{"compound": "alpha-silicon nitride", "space_group": "P31c", "system": "Cr interstitial defect (Cr_i)", "method": "r2SCAN with HSE06 band edges", "remark": "a lower state may be missing; less sure for a partly filled d or f shell; a charge may not be stable; the host's gap may be too narrow", "(-/2-) thermodynamic transition level above the valence band edge [eV]": 5.50, "(-/2-) thermodynamic transition level below the conduction band edge [eV]": 0.64, "(2-/3-) thermodynamic transition level above the valence band edge [eV]": 5.59, "(2-/3-) thermodynamic transition level below the conduction band edge [eV]": 0.54}
{"compound": "initially bare CoSi2(111), ending in a Si-Co-Si trilayer, after adsorbing 16.4 F per nm²", "system": "removal of one surface atom as CoF3(g), in-plane supercell area: 1.10 nm2", "method": "r2SCAN+rVV10", "remark": "not checked against measurements; a rebuilt layer, which a real surface needn't reach; an upper bound; r2SCAN+rVV10's magnetism here may be an artefact", "energy cost of removal at the easiest site found, with any ligands abstracted from the surface [eV]": 6.66}